Crystal	Space group	System	Method	Remark	Result
amorphous SiO2 with a surface OH density of 4.1 nm⁻²	-	C atom (in a molecule with no bond to the surface; bonded to 3 H and C) of intact adsorbed Si(nPr)Cl3, θ = 0.69 nm⁻²	PBEsol ΔSCF on r2SCAN+rVV10 geometries	its lab check passed, but had no case like this; one small patch, and a learned potential made the glass; the surface is metastable, as it has a lower form	C 1s core-level binding energy (CLBE, from the surface's pre-adsorption vacuum level, aligned to one measured peak) 289.44 eV
amorphous form of InGaZnO4	-	O atom (neighbours Zn at 1.87 Å (which has 4 O), In at 2.07 Å (6 O), In at 2.18 Å (5 O), In at 2.60 Å (6 O)), quenched, defect-free, sample ID 2, 1 eV broadening applied, energy calibrant: measured ZnO peak	r2SCAN with a full core hole	not checked against measurements; a learned potential made the glass	O K-edge XAS peak cross-section (1st of 2 peaks) 1.09 Mb; σ_peak (O K-edge, 2nd of 2 peaks) 0.75 Mb
ring opening of adsorbed cyclo[C(CH)CH(O)CHCCCH] to CHCCHCCCHCHO* on Ru(10-11)	-	-	rev-vdW-DF2	-	breaking C–C bond length in the transition state 2.02 Å; ν_imag of the transition state (magnitude, slab frozen) 432 cm-1; Q_ads^TS (Bader, net) -1.46 e; ZPE difference between transition state and initial state -0.10 eV
P21/c HfO2	-	in-plane lattice fixed to the polar phase's (101) plane at +1% biaxial strain, most stable orientation of this phase	r²SCAN	not checked against measurements; the monoclinic phase is strongly distorted	direction-averaged optical permittivity 4.47
the reaction MoCl4* + B* → MoCl3* + BCl* on Mo(110) precovered with 23.2 B per nm²	-	1.12 nm² cell	RPBE//rev-vdW-DF2	an adsorbed state may be short-lived; the barrier may be too high, as the path starts above the reactants' lowest state	activation energy Ea (reference: reactants adsorbed separately) 0.99 eV
the gas-phase reaction CF3Cl → CF3 + Cl	-	-	CCSD(T)//PBE0-D3(BJ)	-	enthalpy of bond dissociation at 298 K 356.9 kJ/mol
diamond cubic Si	Fd-3m	S on Si's site, net spin 0 μB at charge +2 and 1 μB at charge +1	DD-r2SCAN	such values missed their lab check	photon energy of vertical emission on electron capture at charge +2, if radiative 0.66 eV; vertical absorption energy for exciting an electron from the defect at charge +1 to the conduction band 0.72 eV; vertical luminescence energy for valence-band hole capture, initial defect charge +1 0.43 eV; vertical optical ionization energy, hole to the valence band, initial charge state +2 0.49 eV
first intermediate in the aqueous cleavage of the Ge-Ge bond of Ge(GeH3)(OH)2-GeH3 (a cluster model of germanium) by water (helped by NH3)	-	3 further explicit waters, etchant at 1 mol/L, associative path; at this point: adduct	ωB97M-V/SMD//B3LYP-D4	-	Ge-Ge Wiberg bond order (bond to the leaving group) 0.92; IAO partial charge of the central Ge 0.94 e; IAO partial charge of the leaving germanium atom 0.22 e
rs-MgO (16-f.u. supercell, 1 Mg replaced with Be)	-	(111) film at +2% biaxial strain, space group Cm, pseudocubic axes a ≤ b ≤ c, single domain at 0 K and fixed strain	PBEsol	not checked against measurements; r2SCAN+rVV10 misses the rise in permittivity seen in real (Be,Mg)O films	large-signal out-of-plane permittivity over ±1 MV/cm 11.1; induced out-of-plane polarisation at a field of 1 MV/cm 0.89 μC/cm²; stored energy density at an out-of-plane field of 1 MV/cm 0.45 J/cm³